Simulation summary

With N12, we obtain for rubidium calcium magnesium antimonide (Rb₂CaMgSb₂) in No. 107 (remark: doubtful) a hole mass (harmonic mean over directions) of 1.332 m_e.

Calculations on Al2Te5 in Cmc21 with LDA yield a theoretical band gap of 1.04 eV.

Calculations on In2GaBAs4 in I-42m with r²SCAN yield a lattice constant a of 5.628 Å, a lattice constant c of 11.50 Å, a density of 5.560 g/cm³ and a mean distance to the nearest neighbour of 2.301 Å.

With PBEsol, we obtain for V3Si5C8 in P3m1 a magnetic moment of 0.06 μB per atom.

With r²SCAN, we obtain for Ba2PdNiSb2 in P-6m2 (-1.2% biaxial strain in the (0001) plane) a magnetic moment of 0.07 μB per atom.

With r²SCAN, we obtain for K2NiF4-type calcium orthogermanate (+1% uniaxial strain parallel to [110]) a theoretical band gap of 3.86 eV.

Calculations on SrBaZrVO₆ in No. 216 with PBEsol yield a volume of 12.9 Å³ per atom.

Calculations on C₆H₄BCl₃N₂Te in No. 12 with rVV10 (remark: doubtful) yield a hole mass (harmonic mean over directions) of 1.535 m_e.